- Cd3Se4Zn (space group P-43m, no. 215): r²SCAN+rVV10 atomic volume 26.8 Å3/atom
- Cl4Rb2Sr (space group Pbam, no. 55): DFT (r2SCAN) net magnetic moment μ 0.00 μ_B/atom
- Ba2PBr (space group R-3m): r²SCAN+rVV10 crystal density 4.35 g/cc, energy relative to competing phases -63 meV/atom, E_coh per atom 4.22 eV/atom; vs experiment: density 4.33 g/cm³ (anti-α-NaFeO2 type)
- STe4Zn5 (space group P3m1, no. 156): AMSET (on r²SCAN's bands) μ_e in the photovoltaic cell 143.7 cm² V⁻¹ s⁻¹, μ_h in the photovoltaic cell 128.7 cm² V⁻¹ s⁻¹
- Ti2AsTe2 (space group R-3m): r²SCAN+rVV10 crystal density 6.14 g/cc, energy relative to competing phases -4 meV/atom, E_coh per atom 4.52 eV/atom, DOS(E_F) 0.45 per eV per atom
- AcSb (space group Fm-3m): DFT (r2SCAN) enthalpy of formation -1.52 eV/atom
- AlTc (space group P4/mmm, no. 123): DFT (r2SCAN) atomic volume 14.0 Å3/atom
- BLiSi (space group F-43m, no. 216): the RPA on a second structure type (on r²SCAN's orbitals) random phase approximation (RPA) energy difference, ZrBeSi prototype minus this structure 85 meV/atom, absolute energy difference with respect to the ZrBeSi-type polymorph in the random-phase approximation 85 meV/atom
- AlNiSi2 (space group Cmce, no. 64), spin-unpolarized: DFT (r2SCAN) atomic volume 13.6 Å3/atom
- Tl2BaTe2 (space group R-3m): hybrid DFT (HSE06) calculated lowest direct bandgap 2.22 eV, bandgap calculated with spin–orbit coupling (SOC) 1.56 eV
- CoMoTi4 (space group P-3m1, no. 164): DFT (r2SCAN) net magnetic moment μ 0.00 μ_B/atom
- Pd3SrZn2 (space group P6/mmm, no. 191): the RPA on the bulk modulus (on r²SCAN's orbitals) RPA bulk modulus 98 GPa